First-principles data

According to r²SCAN+rVV10, Pnma TiSi(110) on I41/amd YSi2(101) has an interfacial work of separation of 2.30 J m-2, a shortest interfacial contact distance of 2.34 Å and a work function of TiSi minus that of YSi2 of 0.76 eV.
At the r²SCAN+rVV10 level, Cu2ZnGeS4 (110) [I-42m] on As2Te3 (001) [C2/m] shows an interfacial work of separation of 0.35 J m-2, a shortest interfacial contact distance of 2.33 Å and an interface dipole (ID) of 0.52 eV.
According to r²SCAN+rVV10, Cd (0001) [P6_3/mmc] on Ti (0001) [P6_3/mmc] has an interfacial work of separation of 2.68 J m-2, a shortest interfacial contact distance of 3.00 Å and a work function of Cd minus that of Ti of -0.77 eV.
According to r²SCAN+rVV10, TaO2 (100) [P4_2/mnm] on CaZnF4 (112) [I4_1/a] (remark: this method failed a lab check: work of separation) has an interfacial work of separation of 1.52 J m-2.